DFT results

[r²SCAN] Ca2Ta2O7 (calcium pyrotantalate) (#14), (10-2) facet: H2O adsorption energy (ΔE_ads) at a cationic metal or metalloid center = -1.31 eV, NH3 adsorption energy (ΔE_ads) at a cationic metal or metalloid center = -1.19 eV, relative energy of adsorption ΔEad(H2O) − ΔEad(NH3) at a surface metal or metalloid ion = -0.12 eV